{"compound": "WSe2", "space_group": "P6_3/mmc, no. 194", "system": "O interstitial", "method": "the study of a defect (r2SCAN+rVV10, against HSE06's band edges)", "ΔE_f of the defect at midgap under optimal growth conditions for its formation [eV]": 2.18, "interstitial formation energy at mid-gap (elemental reference) [eV]": -0.32}